Computed values

| Compound | Symmetry | Case | Theory | Remark | Result |
|---|---|---|---|---|---|
| AlAsO₄ | No. 4 | - | PBEsol | - | lowest ω_opt(Γ) (< 0 if imaginary) -34.47 cm⁻¹ |
| InIr₈La₃ | No. 8 | gold substituting for iridium (site 2 of 4), 1 out of 24 | r²SCAN | - | lattice constant a 9.388 Å; b 5.415 Å; cell length c 9.398 Å; mean distance between the dopant and its 6 nearest neighbours 2.803 Å; change in average atomic volume 0.464 % |
| PSnSr₄ | No. 123 | - | r²SCAN | - | lattice constant a 5.392 Å; cell length c 7.644 Å; ρ 3.736 g/cm^3; average nearest-neighbor distance 3.263 Å; shortest interatomic distance 3.242 Å |
| greenockite (CdS) | - | molybdenum substituting for cadmium, 1 out of 18 | LDA | doubtful: the moment doesn't fit the electron count, so bands are partly filled on this k-mesh | total spin magnetic moment of the cell 0.998 μB; largest local spin magnetic moment μ_spin 0.633 μB |